Computed values

| crystal | space group | case | functional | remark | result |
|---|---|---|---|---|---|
| FeCo$_{3}$Al$_{2}$ | P4/mmm, tetragonal | - | GGA-PBEsol | doubtful: the average over energy may be far from the value at the Fermi level itself, and can even change the other way | density of states within about 0.4 eV of the Fermi energy 0.490 states/eV per atom; spin polarisation near the Fermi level -7.91 % |
| VPt$_{2}$Pd$_{6}$ | Fmmm, orthorhombic | copper replacing platinum (Cu$_{Pt}$), site fraction 1/6 | HSE | - | substitution energy E$_{sub}$ -0.23 eV |
| AuAsTe | Pca2$_{1}$, orthorhombic | atomically thin sheet, layer number N = 1 | HISS | - | computed band-gap energy 1.24 eV |
| SrLa2 | I4/mmm | - | MACE-MPA-0 (machine-learned potential) | - | C44 17.39 GPa; Hill-averaged Poisson ratio 0.225; polycrystalline longitudinal sound velocity 3.003 km s⁻¹; transverse wave speed c$_{T}$ in a polycrystalline solid 1.789 km s⁻¹; θ$_{D}$^el 169.7 K |